First-principles data

[rMS-RPBEl] FeCo2Pd (P3m1, #156): total magnetic moment per atom = 1.65 μB per atom
[HSE06+D3] C4H10N2O2 (Pnma), +0.8% biaxial strain in the (100) plane: theoretical smallest valence-to-conduction band gap at the same k-point = 6.153 eV, harmonic mean of the directional hole effective masses = 3.425 m_e, elastic strain energy = 0.081 meV atom⁻¹, average in-plane stress (σxx + σyy)/2 (tensile > 0) = 0.383 GPa
[PET-OMat-S (machine-learned potential)] CoNb2O6 (C2/m, #12) (remark: without LO-TO splitting): top zone-centre optical mode = 834 cm⁻¹
[MS0] Ca2VInAl2S8 (P-42m, #111) (remark: doubtful: it includes the strain energy of another functional's geometry): formation energy per atom = -1.41 eV/atom
[rev-vdW-DF2] HgF (I4/mmm, #139) (remark: without LO-TO splitting): top zone-centre optical mode = 334 cm⁻¹
[HSE06] La4PtSeS2 (Cmmm, #65): theoretical energy band gap = 0.00 eV
[r2SCAN] Hf2MnPt9 (P4/mmm, #123), alternating spin-up and spin-down (110) planes (remark: doubtful: it includes the strain energy of another functional's geometry): E − EFM (FM-initialized reference) = 40.78 meV per Mn atom
[N12] K2PbMnV2O8 (P-3m1, #164), using the K2BaMnV2O8 cell parameters: maximum atom-resolved spin moment = 4.387 μ_B
[r2SCAN] Ba2BiAsO6 (R-3, #148), using the Ba2BiSbO6 cell parameters (remark: doubtful): stiffness matrix element C13 = 62.65 GPa, stiffness matrix element C33 = 165.0 GPa, stiffness matrix element C44 = 53.86 GPa, Poisson's ratio (Voigt–Reuss–Hill average) = 0.273, aggregate compressional wave velocity VP = 4.821 km s⁻¹, polycrystalline shear wave velocity = 2.695 km s⁻¹
[TASK] ordered Mg0.4Zn0.6S0.4Te0.6 (R3m, #160), [1-100] axis strained uniaxially by -2%: theoretical energy band gap = 1.92 eV
[HSE06] MnAu5 (Amm2) (remark: not the ground state): near-Fermi-level density of states (DOS, window half-width ≈ 0.2 eV) = 0.269 states/eV per atom, spin polarization near the Fermi level = -6.34 %, maximum atom-resolved spin moment = 4.519 μ_B
[PBEsol] ordered Ge0.8Sn0.2Se0.4Te0.6 (R3m, #160): average volume per atom = 25.2 Å³/atom
[PET-OMat-S (machine-learned potential)] Pb3STe2 (Immm), +3% biaxial strain in the (010) plane: elastic strain energy = 18.34 meV atom⁻¹, average in-plane stress (σxx + σyy)/2 (tensile > 0) = 2.765 GPa
[PBEsol] VMn2Ge (P4/mmm), +2.4% biaxial strain in the (100) plane: unit-cell parameter c = 3.016 Å, volumetric mass density = 8.150 g cm⁻³, average distance from each atom to its closest neighbor = 2.459 Å, minimum distance from Ge to its nearest neighbors = 2.459 Å, largest Ge–ligand distance in the first coordination shell = 2.529 Å, out-of-plane strain ε⊥ for the (100) orientation = -2.029 %
[HSE06+D3] SnF4 (C2/c) (remark: doubtful): harmonic mean of the directional hole effective masses = 2.627 m_e
[PBEsol] GdWO4 (Cmmm, #65): average volume per atom = 13.2 Å³/atom